{"formula": "SrTl", "sg": "Pm-3m", "case": "lattice fixed to that of SrCd", "xc": "SCAN", "D(E) averaged from about 0.2 eV below to about 0.2 eV above EF [states/eV per atom]": 0.520, "Fermi-surface average of vF [10⁵ m/s]": 8.678}
{"formula": "Zr2Ti2CoIrSi4", "sg": "C222", "xc": "BLYP", "D(E) averaged from about 0.2 eV below to about 0.2 eV above EF [states/eV per atom]": 0.782, "spin polarisation of the electronic states near the Fermi level [%]": 3.88, "largest local magnetic moment (spin contribution) [μB]": 0.679}
{"formula": "FeB-type HfSi", "sg": "Pnma", "xc": "DFT-LDA", "D(E) averaged from about 0.2 eV below to about 0.2 eV above EF [states/eV per atom]": 0.222}
{"formula": "In", "sg": "I4/mmm", "case": "+1.6% uniaxial strain along [110]", "xc": "HSE06 hybrid DFT", "D(E) averaged from about 0.2 eV below to about 0.2 eV above EF [states/eV per atom]": 0.370, "Fermi-surface average of vF [10⁵ m/s]": 18.02}
{"formula": "NbRuPd", "sg": "P6_3/mmc", "xc": "GGA-PBEsol", "D(E) averaged from about 0.2 eV below to about 0.2 eV above EF [states/eV per atom]": 0.705, "modulus of rigidity (Hill average) [GPa]": 87.94, "Hill-averaged Young's modulus [GPa]": 236.3, "single-crystal elastic constant C11 [GPa]": 396.3, "single-crystal elastic constant C12 [GPa]": 245.1, "single-crystal elastic constant C13 [GPa]": 131.3}
{"formula": "TaW", "sg": "P4/nmm", "xc": "HSE12s", "D(E) averaged from about 0.2 eV below to about 0.2 eV above EF [states/eV per atom]": 0.543, "Fermi-surface average of vF [10⁵ m/s]": 7.882}
{"formula": "YPt6B2", "sg": "P6/mmm", "case": "on the lattice of CaPt6B2", "xc": "DFT-LDA", "D(E) averaged from about 0.2 eV below to about 0.2 eV above EF [states/eV per atom]": 0.291}
{"formula": "CSi3", "sg": "P-6m2", "xc": "GFN1-xTB (tight binding)", "D(E) averaged from about 0.2 eV below to about 0.2 eV above EF [states/eV per atom]": 0.094}